Q: What does r²SCAN+rVV10 give for amorphous Si67La33 oxynitride with 55% N (remark: a learned potential made the glass)?
A: The mean Born effective charge (BEC) on lanthanum atoms is 4.05 e, the mean Born effective charge (BEC) on nitrogen atoms is -2.55 e, the mean Born effective charge (BEC) on oxygen atoms is -2.23 e and the mean Born effective charge (BEC) on silicon atoms is 3.19 e.

Q: What does r²SCAN+rVV10 give for amorphous Se0.6Si0.25Te0.15 (remark: a learned potential made the glass)?
A: The mean Born effective charge (BEC) on selenium atoms is -1.02 e, the mean Born effective charge (BEC) on silicon atoms is 2.27 e and the mean Born effective charge (BEC) on tellurium atoms is 0.34 e.